Calculated properties

ordered Hf0.5Zr0.5O2 in Pc, No. 7, complex formed by a W atom occupying a Hf lattice site and a Ga atom occupying a Hf lattice site (W_Hf–Ga_Hf), polar orthorhombic phase, Hf and Zr in alternate (001) planes, charge 0, spin 1/2, about C1 symmetry, nucleus: Zr with 7 O at 2.02 to 2.32 Å, 3.46 Å from the atom with the most spin | DD-PBE0 on HSE06 geometries (remark: hardly checked against measurements for such a metal; the isotropic part lacks core polarization) | ⁹¹Zr dipolar hyperfine term T (A∥ = a_iso + 2T) 0.45 MHz
monoclinic zirconium oxide in P2_1/c, No. 14, Tc atom occupying a Zr lattice site (Tc_Zr), charge 0, spin 3/2, about C1 symmetry, nucleus: Zr with 7 O at 2.06 to 2.29 Å, 3.36 Å from the atom with the most spin | PBEsol on HSE06 geometries (remark: hardly checked against measurements for such a metal; the isotropic part lacks core polarization) | ⁹¹Zr dipolar hyperfine term T (A∥ = a_iso + 2T) -0.56 MHz
zircon (ZrSiO4), complex formed by a P atom occupying a Si lattice site and an Al atom occupying a Si lattice site (P_Si–Al_Si), charge +1, spin 1/2, about Cs symmetry, nucleus: Zr with 8 O at 2.12 to 2.34 Å, 2.34 Å from the atom with the most spin | PBEsol on HSE06 geometries (remark: the isotropic part lacks core polarization) | ⁹¹Zr dipolar hyperfine term T (A∥ = a_iso + 2T) 0.33 MHz
wurtzite aluminum nitride, complex formed by an Al-site vacancy and a Zr atom occupying an Al lattice site (V_Al–Zr_Al), charge -1, spin 1/2, about C1 symmetry, nucleus: Zr with 5 N at 1.93 to 2.52 Å, part of the defect, 4.27 Å from the atom with the most spin | r2SCAN on HSE06 geometries (remark: the isotropic part lacks core polarization; in a test radical the isotropic part was over 25% off the all-electron value) | ⁹¹Zr dipolar hyperfine term T (A∥ = a_iso + 2T) -0.15 MHz
corundum (aluminium oxide), complex formed by a Zr atom occupying an Al lattice site and a Hf atom occupying an Al lattice site (Zr_Al–Hf_Al), charge +1, spin 1/2, about C3 symmetry, nucleus: Zr with 6 O at 2.02 to 2.18 Å, part of the defect and with the most spin | r2SCAN on HSE06 geometries (remark: hardly checked against measurements for such a metal; the orbital term is left out, and may be large; the isotropic part lacks core polarization; in a test radical the isotropic part was over 25% off the all-electron value) | ⁹¹Zr dipolar hyperfine term T (A∥ = a_iso + 2T) -9.49 MHz
m-hafnium dioxide, complex formed by a Zr atom occupying a Hf lattice site and an Y atom occupying a Hf lattice site (Zr_Hf–Y_Hf), charge +1, spin 1, about C1 symmetry, nucleus: Zr with 7 O at 2.00 to 2.27 Å, part of the defect, 3.65 Å from the atom with the most spin | HSE06 (remark: the isotropic part lacks core polarization) | ⁹¹Zr dipolar hyperfine term T (A∥ = a_iso + 2T) -0.08 MHz